Crystal	Case	Theory	Distance from the K atom to its nearest neighbour, S (charge +1) [Å]	Displacement of the K atom from the lattice site (charge +1) [Å]	Distance from the K atom to its nearest neighbour, S (charge -1) [Å]	Displacement of the K atom from the lattice site (charge -1) [Å]	Distance from the K atom to its nearest neighbour, S (charge -3) [Å]	Displacement of the K atom from the lattice site (charge -3) [Å]
CdI2-type HfS₂	K incorporated on the Hf sublattice	hybrid DFT (HSE06)	2.88	2.34	2.85	1.86	2.82	0.05